DFT results

Within r²SCAN with spin–orbit coupling, Ce(AsO₄)Cl in No. 12 is found to have a valence-band spin-splitting energy of 0.00 meV, an α (VB spin splitting) of 0.00 eV Å, a spin-splitting energy ΔE (CB) of 0.00 meV and a spin-splitting coefficient αCB of 0.00 eV Å.
Experimentally, CaO (Fm-3m) has a cohesive energy of 1062.1 kJ/mol, or 5.504 eV per atom (atomization enthalpy from thermochemical formation enthalpies) and a density of 3.35 g/cm³ (theoretical density). CaO in No. 194 was studied in DFT-r2SCAN, where its distance to the convex hull equals 54 meV/atom, its E_coh equals 5.63 eV atom⁻¹ and its crystallographic density Dx equals 3.38 g/cc.
TlPdPuS₃ in No. 63 was studied in DFT-r2SCAN, where its thallium 6s occupation number per atom equals 1.8, its barycentre of the filled part of the Tl 6s band referenced to the Fermi energy equals -4.69 eV, its thallium 6p occupation number per atom equals 0.9, its palladium 4d occupation number per atom equals 9.0, its barycentre of the filled part of the Pd 4d band referenced to the Fermi energy equals -2.63 eV and its plutonium 6d occupation number per atom equals 2.5.
NH4In(C2O4)2·2H2O in P6222 was studied in r²SCAN+rVV10, where its electron DOS effective mass equals 8.1 m_e, its electron effective density of states (Nc) at 300 K equals 5.8e+20 cm^-3, its energy distance from the lowest conduction band to the next equals 0.00 eV, its valence-band hole effective mass equals 17 m_e, its density-of-states mass md* for holes equals 14 m_e and its hole effective density of states (Nv) at 300 K equals 1.3e+21 cm^-3.
ordered Hf₀.₂₅Ti₀.₇₅C in No. 221 was studied in DFT-r2SCAN, where its density of states at the Fermi energy equals 0.11 per eV per atom.
Tin-119 Mössbauer spectra of Bi₂SnSe₄ in No. 63 was studied in r²SCAN+rVV10, where its Sn isomer shift relative to CaSnO₃ or SnO₂ equals 3.68 mm/s, its tin quadrupole splitting Δ equals -1.55 mm/s, its electric field gradient Vzz at Sn equals 18.5 ×10²¹ V/m² and its (Vxx − Vyy)/Vzz at the Sn site equals 0.21.
Within DFT-r2SCAN, La₂Fe₂In in No. 71 is found to have a 44 component of the elastic stiffness tensor in Voigt notation of 18.3 GPa, a 55 component of the elastic stiffness tensor in Voigt notation of 27.8 GPa and a 66 component of the elastic stiffness tensor in Voigt notation of 39.0 GPa.
Within DFT-r2SCAN, SnV₂O₇ in No. 205 is found to have an electronic band gap at the r2SCAN level without SOC of 3.17 eV.
Within DFT-r2SCAN, BiO₂ in No. 26 is found to have a distance to the convex hull of 136 meV/atom, an E_coh of 3.62 eV atom⁻¹, a crystallographic density Dx of 7.60 g/cc and a formation energy per atom including spin-orbit coupling of -0.809 eV atom⁻¹.
La₃Au₄Si₄ in No. 71 was studied in DFT-r2SCAN, where its unscreened plasma frequency equals 2.94 eV, its RMS Fermi velocity equals 4.43 ×10⁵ m/s, its product of resistivity and mean free path equals 27.7 ×10⁻¹⁶ Ω m², its minimum plasma frequency equals 1.88 eV, its maximum Drude plasma frequency equals 3.42 eV and its ρλ along the most favorable axis equals 21.7 ×10⁻¹⁶ Ω m².
CaAg3F6 in Cmmm was studied in DFT-HSE06, where its computed minimum vertical gap between the valence and conduction bands equals 1.53 eV.
GdP5 in P21/m was studied in DFT-r2SCAN, where its ratio of bulk modulus to shear modulus equals 1.56, its compressional wave velocity equals 5.47 km s⁻¹, its transverse speed of sound equals 3.22 km s⁻¹, its average sound velocity equals 3.56 km s⁻¹, its Debye temperature TD equals 386 K and its minimum lattice thermal conductivity κ_min equals 0.88 W/m-K.
Tl₂HgBr₈ in No. 12 was studied in r²SCAN+rVV10, where its computed minimum vertical gap between the valence and conduction bands equals 1.54 eV and its computed SOC-corrected band gap equals 1.44 eV.
Within DFT-r2SCAN, VMnRuAl in No. 99 is found to have a reflectivity for light of wavelength 450 nm of 53 %, a reflectivity for light of wavelength 550 nm of 55 %, a reflectivity for light of wavelength 633 nm of 57 % and a reflectivity for light of wavelength 650 nm of 56 %.
Within DFT-r2SCAN, CaAl12O19 in P63/mmc is found to have a mean Bader atomic volume of calcium of 12.4 Å³, a mean Bader atomic volume of aluminum of 3.2 Å³ and a mean Bader atomic volume of oxygen of 12.7 Å³.
Within DFT-r2SCAN, CaPdZn2Ga in Imm2 is found to have a mean Bader atomic volume of calcium of 14.4 Å³, a mean Bader atomic volume of palladium of 23.1 Å³, a mean Bader atomic volume of zinc of 18.1 Å³ and a mean Bader atomic volume of gallium of 20.0 Å³.